Compound; Case; Method; Transition-state interatomic distance of the Si–P bond made in the reaction [Å]; Transition-state interatomic distance of the H–Si bond made in the reaction [Å]; TS bond length of the Si–H bond that is cleaved [Å]; Lower bound on the size of the imaginary frequency along the reaction coordinate at the TS [cm^-1]
clean Si(001)-2×1; "reaction SiH4(g) → SiH3* + H* (dissociative adsorption; SiH3 goes to the P atom and H to the Si atom) at the two atoms of one dimer (bare Si and bare P), 2.36 nm² cell"; r2SCAN+rVV10; 2.73; 1.60; 1.73; 181